{"formula": "monoclinic hafnium oxide", "case": "Rh interstitial, total magnetic moment 0 μB for q = +1 and 1 μB for q = 0", "xc": "r²SCAN + one-dimensional multiphonon theory with HSE06 coupling", "remark": "one charge is never the lowest (negative U); from an extrapolated curve; other routes probably dominate; such values missed their lab check badly, and real capture can be far faster", "σn (direct multiphonon, 300 K, q = +1) [cm²]": 2e-17}
{"formula": "4H-silicon carbide", "case": "Au substituting for Si, at the h site of Si, total magnetic moment 2 μ_B for q = -1 and 1 μ_B for q = -2", "xc": "HSE06 + one-dimensional multiphonon theory", "remark": "from an extrapolated curve; other routes probably dominate; such values missed their lab check badly, and real capture can be far faster", "σn (direct multiphonon, 300 K, q = -1) [cm²]": 9.5e-21, "σn (direct multiphonon, 150 K, q = -1) [cm²]": 1.4e-21, "σn (direct multiphonon, 450 K, q = -1) [cm²]": 3.7e-20, "nonradiative electron capture coefficient at 300 K, direct multiphonon emission, for a center initially in charge state -1 [cm³/s]": 1.9e-13, "Eσ for electron capture near 300 K, initial charge state q = -1 [eV]": 0.08}
{"formula": "beta-silicon nitride", "case": "Se substituting for N, on N bonded to 3 Si at 1.73 Å on average, magnetization 0 μB per cell at charge +1 and 1 μB per cell at charge 0, not the lowest-energy form at charge +1", "xc": "HSE06 + one-dimensional multiphonon theory", "remark": "one charge is never the lowest (negative U); one vibration describes it poorly; from an extrapolated curve; near or past the s-wave limit, so it only shows fast capture; such values missed their lab check badly, and real capture can be far faster", "σn (direct multiphonon, 300 K, q = +1) [cm²]": 2.7e-13, "σn (direct multiphonon, 150 K, q = +1) [cm²]": 5e-13, "σn (direct multiphonon, 450 K, q = +1) [cm²]": 1.8e-13, "nonradiative electron capture coefficient at 300 K, direct multiphonon emission, for a center initially in charge state +1 [cm³/s]": 3.7e-06, "Eσ for electron capture near 300 K, initial charge state q = +1 [eV]": -0.02}
{"formula": "wurtzite gallium nitride", "sg": "P63mc", "case": "Ir substituting for Ga, total magnetic moment 1 μB for q = +1 and 2 μB for q = 0", "xc": "HISS + one-dimensional multiphonon theory with HSE06 coupling", "remark": "the carrier changes its orbital on the way; from an extrapolated curve; other routes probably dominate; such values missed their lab check badly, and real capture can be far faster", "σn (direct multiphonon, 300 K, q = +1) [cm²]": 7.2e-19, "direct multiphonon-emission cross section for valence-band hole capture at 300 K, q = 0 [cm²]": 1.8e-21}